Calculated properties

Compound	Space group	System	Functional	Remark	Result
dangling bond of O3≡Si• type near the Si(110)/SiO2 interface	-	4.3 Å into the amorphous SiO2 from interface 2, total charge 0, reaction: Si-H + HF → Si-F + H2	HISS	one path at one site in one model; not checked against measurements	E_TS − [E(neutral passivated site) + E(HF, gas)] 1.59 eV; final-state energy E_FS measured from the neutral passivated site and gas-phase HF at infinite separation -1.19 eV; total-energy change from separated reactants to separated products -1.32 eV
gas-phase silylation NbH3Cp2 + Si2H6 → NbH2(SiH3)Cp2 + SiH4	-	-	ωB97M-V//ωB97X-D3(BJ)	not checked against measurements	singlet TS enthalpy relative to isolated reactants (T = 298 K) 193.2 kJ/mol
SnF4(001) facet	-	ligand transfer F* + AlCl(CH3)2 → CH3* + AlFCl(CH3), which hands CH3 to a top Sn atom (originally bonded to 6 F), A = 1.65 nm² per surface cell	transition-state theory on RPBE//r²SCAN+rVV10	r2SCAN+rVV10 missed its lab check on barriers; a higher saddle may lie on the way; the barrier may be largely the molecule's release from another site	log10 of the rate per empty site in s⁻¹ for gas-phase reactant at 1 Torr crossing the barrier at 150 °C -12.9; log10 of the rate per empty site in s⁻¹ for gas-phase reactant at 1 Torr crossing the barrier at 250 °C -10.7; log10 of the rate per empty site in s⁻¹ for gas-phase reactant at 1 Torr crossing the barrier at 350 °C -9.2
HfO4Zr	Pc, no. 7	C at the O position adjacent to Ti at the Hf position (C_O–Ti_Hf), polar orthorhombic phase, Hf and Zr in alternate (001) planes, charge +1, spin 1/2, on the O site with 2 Hf and 1 Zr at a mean 2.11 Å, about C1 symmetry, nucleus: Hf with 6 O at 2.10 to 2.29 Å and 1 C at 2.29 Å, 2.29 Å from the atom with the most spin	r²SCAN on HSE06 geometries	hardly checked against measurements for such a metal; this charge is never the stable one; the isotropic part lacks core polarization	A_iso(¹⁷⁷Hf) 52.3 MHz; ¹⁷⁷Hf dipolar HFC A_dip (A∥ = A_iso + 2A_dip) 8.05 MHz
baddeleyite-type HfO2	-	Lu at the Hf position adjacent to Li in an interstitial position (Lu_Hf–Li_i), global-minimum configuration found for each charge state	HSEsol	not checked against measurements	relaxation volume ΔV_rel of the 0 charge state 7.5 Å3; slope of the defect formation energy versus biaxial strain in the (001) plane (tensile positive) for charge state 0 -130 meV/%; strain derivative of the defect formation energy under uniaxial tension along [100], charge state 0 -69 meV/%
S3SeZn4	P-43m, no. 215	Ce at the Zn position (Ce_Zn), alloy with an ordered atomic arrangement	hybrid DFT (HSE06)	this charge state isn't settled	nearest-neighbour Ce–S distance, charge state +1 2.67 Å; displacement of Ce from the lattice site in charge state +1 0.24 Å
the aqueous conversion of [Ge(H2PO4)(OH)(H2O)] (trigonal pyramidal, singlet, ligand bound by 1 phosphoryl O, protonated at phosphoryl O ×2) to [Ge(HPO4)(H2O)] (trigonal pyramidal, singlet, ligand bound by 2 phosphoryl O, protonated at phosphoryl O)	-	balanced by liquid water; ligand, in any protonation state: phosphate	ωB97M-V/SMD//B3LYP-D4 with no outer waters	not checked against measurements	standard Gibbs energy change (ΔG°, 25 °C) 23.7 kJ/mol
pristine Ta(110)	-	C atom (bonded to 3 F and C; one of 2 alike) of intact adsorbed hexafluoroacetylacetone (enol), adsorbed at a surface density of 0.81 × 10¹⁴ per cm²	r²SCAN ΔSCF on r²SCAN+rVV10 geometries	its lab check passed, but had no case like this	C 1s binding energy (referenced to the Fermi level, calibrated to one measured line) 291.63 eV
amorphous In-Ga oxide (In:Ga = 1:2)	-	O atom (neighbours Ga at 1.78 Å (which has 4 O), In at 1.97 Å (4 O); 2.92 Å from the defect) at an O vacancy (charge 0; the missing O was bonded to 2 In and 1 Ga; nearest metals In at 1.8 Å, Ga at 1.8 Å, In at 2.5 Å, Ga at 3.6 Å and Ga at 3.6 Å), 1 eV broadening, energy scale calibrated to ZnO's measured peak	LAK with a full core hole on r²SCAN geometries	such values missed their lab check; a learned potential made the glass	rising-edge energy at 0.25 Mb in the O K-edge absorption spectrum 530.07 eV; O K-edge XAS centroid (528–548 eV) 538.27 eV; energy position of peak 1 of 4 in the O K-edge X-ray absorption near-edge structure 530.6 eV; E_peak (O K-edge XAS, 2nd of 4 peaks) 534.2 eV; O K-edge XANES peak position (peak 3 of 4) 538.1 eV; energy of the 4th of 4 peaks in the oxygen K-edge X-ray absorption spectrum 541.0 eV
non-crystalline Ga2O3	-	O atom (bonded to 3 Ga; 2.74 Å from the defect) at an O vacancy (charge +2; the missing O was bonded to 3 Ga; nearest metals Ga at 1.8 Å, Ga at 2.5 Å, Ga at 2.5 Å, Ga at 2.5 Å and Ga at 3.1 Å)	LAK on r²SCAN geometries	such values missed their lab check; a learned potential made the glass; includes a lasting rearrangement of the glass	C_Q(¹⁷O) 5.60 MHz
Mg-doped InSb (F-43m, 9.0×10²⁰ cm⁻³, 6.25% of In sites substituted)	-	periodic dopant array, charge state q = 0, cell fixed to the undoped r2SCAN+rVV10 lattice, no SOC	TASK on r²SCAN geometries	the same calculation in HSE06 missed its lab check	rigid-band blue shift of the absorption edge of the undoped host at the same hole density 0.624 eV; optical mass m_opt of the pristine host in the rigid-band approximation (RBA) at equivalent hole doping 0.387 m0; unscreened plasmon energy of the undoped host at matched hole density in the rigid-band approximation (RBA) 1.79 eV
a shorted capacitor of wurtzite ZnO (0001) between C-ended TaC(111) electrodes	-	8 cation planes thick, rock-salt TaC strained to fit the film, abrupt single-domain model, at the interface that the polarization points toward	r²SCAN+rVV10	not checked against measurements	distance between the film's outermost cation plane and the first electrode plane 2.03 Å; electrode rumpling (first atomic layer) 0.00 Å; net Bader charge on the half of the electrode adjacent to the interface -3.34 e/nm²; mean Bader charge on the outermost oxygen atoms of the film -1.26 e; greatest out-of-plane protrusion of the film's O atoms past its interfacial cation layer -0.70 Å
amorphous phase of In-Ga-Zn-O with 1:4:1 cation stoichiometry	-	O atom (bonded to 3 Ga and 1 Zn; to 2 Ga and 1 Zn without the defect; 3.21 Å from the defect) at interstitial H (charge +1; as a hydroxyl; nearest metals Ga at 2.3 Å, Ga at 2.4 Å, Ga at 2.7 Å, Ga at 3.0 Å and Ga at 3.0 Å)	DFT (r2SCAN)	not checked against measurements; a learned potential made the glass; without the cell's charged background, about 0.2 eV higher per unit of positive charge; with the core hole its sign may differ	initial-state contribution to the O 1s binding energy shift from the average over O atoms in the defect-free film -0.01 eV; initial-state oxygen 1s core-electron binding energy minus that of the same atom without the defect 0.65 eV
the fifth intermediate in the aqueous cleavage of the Si-O bond of SiF3-OGe(OH)3 (a cluster model of SiGe's oxide) by water (helped by H3PO4)	-	3 further explicit waters, etchant at 1 mol/L, associative path; at this point: adduct	ωB97M-V/SMD//B3LYP-D4	-	Si(central)–O(leaving) Wiberg index 0.38
gaseous Co(CO)(NO)(OH2)	-	name: aqua(carbonyl)(nitrosyl)cobalt	G0W0@ωB97X-D3(BJ)//ωB97X-D3(BJ)	not checked against measurements; spin-contaminated	negative of the energy of occupied level 1 relative to vacuum, counted from the highest, degenerate levels grouped 7.3 eV; negative of the energy of occupied level 2 relative to vacuum, counted from the highest, degenerate levels grouped 7.6 eV; negative of the energy of occupied level 3 relative to vacuum, counted from the highest, degenerate levels grouped 7.7 eV; negative of the energy of occupied level 4 relative to vacuum, counted from the highest, degenerate levels grouped 7.9 eV; negative of the energy of occupied level 5 relative to vacuum, counted from the highest, degenerate levels grouped 8.6 eV; negative of the energy of occupied level 6 relative to vacuum, counted from the highest, degenerate levels grouped 9.0 eV
t-HfO2 (P42/nmc) with 3.12% C on the anion sites and 3.12% compensating O vacancies (per O site)	-	fully relaxed Hf32C2O60 supercell	r²SCAN+rVV10	the tetragonal cell is distorted, and is tetragonal only on average	mean Born effective charge on Hf atoms 5.19 e; mean Born effective charge on O atoms -2.65 e; mean Born effective charge on C atoms -3.45 e
subsurface interstitial O under the stepped Ir(211) surface	-	the most weakly bound atom of an adsorbed layer of 5.5 O atoms/nm² (4 per cell), with the others left on the surface, most stable site up to 2.15 Å deep	rev-vdW-DF2	this method missed its lab check on pure metals	E − E(O on surface) 2.08 eV
non-polar orthorhombic (Pbcn) HfO2 with Al on 9.38% of the cation sites and V on 9.38% of the cation sites	-	stress-free, one quasi-random Hf26Al3V3O64 cell	r²SCAN+rVV10	not checked against measurements	energy difference from the polar Pca2_1 phase, E − E(Pca2_1) -12.3 meV per formula unit
bixbyite In2O3	Ia-3	Mg on In's site next to W on In's site, charge +2, on the In site with 6 O at 2.18 Å and the In site with 6 O at 2.13 to 2.23 Å	DFT (r2SCAN)	-	Q_In (Bader, single atom at r = 2.9 Å from the defect centre) 1.93 e; Q_O (Bader, single atom at r = 3.0 Å from the defect centre) -1.21 e; Q_In (Bader, single atom at r = 3.2 Å from the defect centre) 1.93 e; 2-atom average QTAIM charge for the lower-valued of 2 kinds of O site 3.5 Å from the defect centre -1.33 e; q_Bader(O) for one atom 3.5 Å from the defect center (higher of 2 distinct values at this distance) -1.21 e; Q_In (Bader, single atom at r = 4.0 Å from the defect centre) 1.94 e
O interstitial near the amorphous HfO2/amorphous In3GaZn2O8 interface	-	site 1.0 Å deep on the a-HfO2 side of interface 1, coordination 2 Hf + 1 O + 1 Zn for q = +2, 1 Hf + 1 In + 1 Zn for q = -2	hybrid DFT (HSE06)	one site in one model; the glass itself may hold the carrier; includes a wider rearrangement of the stack; the defect moves or rebonds away from this site; not converged with the cell's size; this method missed its lab check; includes rebonding	mass-weighted displacement ΔQ between charge states +2 and +1 19.7 amu^½ Å
N on O's site near the interface of Al2SiO5 on GaN(0001)	-	0.8 Å into the amorphous Al2SiO5 from interface 1, the Ga face, (0001), of GaN against Al2SiO5, at a site bonded to 2 Al + 1 Ga	HISS	one site in one model; the glass itself may hold the carrier; not converged with the cell's size; the same calculation in HSE06 missed its lab check	+3/+2 trap level above the GaN valence band edge 0.08 eV
Sn-doped BAs (F-43m, 5.7×10²⁰ cm⁻³, 1.56% of B sites substituted)	-	neutral dopants arranged periodically, fixed undoped r2SCAN cell, without spin-orbit interaction	DFT (r2SCAN)	not checked against measurements	penetration of the Fermi level into the conduction band 0.172 eV
rutile TiO2	P42/mnm	Tc on Ti's site, charge -1, spin 1, about D2h symmetry, nucleus: O with 3 Ti at 1.93 to 1.99 Å, 5.39 Å from the atom with the most spin, mean of 4 alike	PBEsol on HSE06 geometries	-	¹⁷O A_iso -0.18 MHz; anisotropic part b of the ¹⁷O hyperfine interaction (A∥ = a_iso + 2b) -0.21 MHz; Voronoi atomic spin population ρ 0.003 electrons
Si(100)(2×1) with 0.5 ML OH and 0.5 ML H paired on each dimer, with OH confined to one side of the row	-	C atom (in a molecule with no bond to the surface; bonded to H and 2 N) of intact adsorbed imidazole, adsorbed at a surface density of 0.85 × 10¹⁴ per cm²	PBEsol ΔSCF on r²SCAN+rVV10 geometries	the surface is metastable, as it has a lower form	E_B(C 1s) (adsorbate-free surface E_vac = 0, calibrated to one experimental line) 291.46 eV